With PBEsol on HSE06 geometries, we obtain for a N substitutional on O paired with a Mg substitutional on Zr in monoclinic ZrO2 (charge 0, spin 1/2, on the O site with 3 Zr at a mean 2.09 Å, about C1 symmetry, nucleus: Zr with 6 O at 2.05 to 2.31 Å and 1 N at 2.26 Å, 2.26 Å from the atom with the most spin) (remark: the isotropic part lacks core polarization) a Zr-91 spin-dipolar hyperfine constant A_dip (A∥ = A_iso + 2A_dip) of 0.44 MHz.